* LaNi2O4 in C2/c, #15, Y substitutional on La, sublattice concentration 1/4: PBEsol (remark: doubtful: it relaxed to a cell whose proportions differ from the given one's by over 8%) density of states within about 0.4 eV of the Fermi level 0.597 states/eV per atom, spin polarisation near the Fermi level -49.66 %, net spin moment of the cell 3.998 μB, largest spin moment on one atom 0.417 μB
* HfSn3S7Te in P3m1, #156, Sc substitutional on Hf, sublattice concentration 1/4: HSE06+D3(BJ) density of states within about 0.4 eV of the Fermi level 0.110 states/eV per atom
* ordered Hg0.25Zn0.75Te in Pm, #6: revPBE0 computed widest gap near the Fermi level 2.109 eV, computed gap between filled and empty levels 2.109 eV
* CuAlSeTe (010) in Cc, #9, 8.2-Å-thick slab: PBEsol ionization energy 5.18 eV
* KLiTlSb (11-20) in R3m, #160, 9.4-Å-thick slab: N12 ionization energy 3.03 eV
* RuSeTe in P21/c, #14: HISS+SOC electron effective mass 0.52 electron masses
* LaZrNbN3 in P21/m: r2SCAN+SOC (remark: doubtful: it includes the strain energy of another functional's geometry) formation energy -1.62 eV per atom
* TiMo2Ge6 in C222, #21, As substitutional on Ge (next to 5 Ge, 2 Mo and 3 Ti), sublattice concentration 1/24: optB86b-vdW (remark: doubtful: it includes the strain energy of another functional's geometry) substitution energy 0.19 eV